Task: estimate the SevenNet-l3i5 (machine-learned potential) result for rhombohedral LaAlO3 in R-3c.
Answer: relative energy E_rel (reference: I4/mcm structure) -0.89 meV/atom

Task: estimate the PBEsol result for SrHfO3 in P4/mbm.
Answer: relative energy E_rel (reference: I4/mcm structure) 7.60 meV/atom